Simulation summary

Within DFT (PBE), Li₂SiF₆ (#18) is found to have a mass density of 2.78 g/cc, an energy above the lowest-energy combination of other phases of -53 meV/atom and a cohesive energy of 4.75 eV per atom. As measured, Li2SiF6 (hexagonal, P321) has a density of 2.8 g/cm³.
Na₂Mg₂Si₂O₇ (#5) was studied in DFT (r2SCAN), where its mass density equals 2.60 g/cc, its energy above the lowest-energy combination of other phases equals 41 meV/atom and its cohesive energy equals 5.47 eV per atom.
Within DFT (r2SCAN), FeNpO₄ (#13) is found to have a mass density of 8.49 g/cc, an energy above the lowest-energy combination of other phases of 88 meV/atom and a cohesive energy of 5.95 eV per atom.
GaBr₃ (#14) was studied in r2SCAN+D4, where its mass density equals 3.93 g/cc and its energy above the lowest-energy combination of other phases equals -201 meV/atom. In experiments on GaBr3 (orthorhombic), the density is 3.69 g/cm³ (298 K).
RbPaF₆ (#67) was studied in DFT (r2SCAN), where its mass density equals 4.96 g/cc, its energy above the lowest-energy combination of other phases equals -37 meV/atom and its cohesive energy equals 5.45 eV per atom.
BaCr3O6 (C2/m) was studied in PBE+U, where its mass density equals 4.55 g/cc and its DOS at E_F equals 0.25 per eV per atom.
Within DFT (PBE), ZrVW (#115) is found to have a mass density of 10.22 g/cc, an energy above the lowest-energy combination of other phases of 20 meV/atom, a cohesive energy of 6.72 eV per atom and a DOS at E_F of 1.22 per eV per atom.
Within DFT (r2SCAN), Li₇GaSi₂ (#38) is found to have a mass density of 1.99 g/cc, an energy above the lowest-energy combination of other phases of 18 meV/atom, a cohesive energy of 2.60 eV per atom and a DOS at E_F of 0.21 per eV per atom.
Within DFT (PBE), K₂NiPdF₆ (#87) is found to have a mass density of 4.04 g/cc, an energy above the lowest-energy combination of other phases of 31 meV/atom and a cohesive energy of 3.74 eV per atom.
Within DFT (r2SCAN), Hf₃RhPt₃ (#148) is found to have a mass density of 16.60 g/cc, an energy above the lowest-energy combination of other phases of 24 meV/atom, a cohesive energy of 7.06 eV per atom and a DOS at E_F of 0.57 per eV per atom.
Within r2SCAN+D4, C₃O₃N₃Cl₃ (#189) is found to have a mass density of 1.73 g/cc.
Ba₃Fe₃O₇ (#123) was studied in r2SCAN+U, where its mass density equals 5.98 g/cc.
LaPtSi₂ (#71) was studied in DFT (r2SCAN), where its mass density equals 8.26 g/cc, its energy above the lowest-energy combination of other phases equals 91 meV/atom, its cohesive energy equals 5.75 eV per atom and its DOS at E_F equals 0.28 per eV per atom.
Within r2SCAN+rVV10, Li₄CoO₂F₃ (#166) (non-spin-polarized) is found to have a mass density of 3.71 g/cc and a cohesive energy of 4.61 eV per atom.
Within DFT (r2SCAN), Ru₂O₅ (#15) is found to have a mass density of 6.33 g/cc, an energy above the lowest-energy combination of other phases of -4 meV/atom and a cohesive energy of 4.86 eV per atom.
LiBaF3 (Pm-3m) was studied in r2SCAN+rVV10, where its mass density equals 5.38 g/cc, its energy above the lowest-energy combination of other phases equals -38 meV/atom and its cohesive energy equals 5.15 eV per atom. When it is measured, the density is 5.2 g/cm³.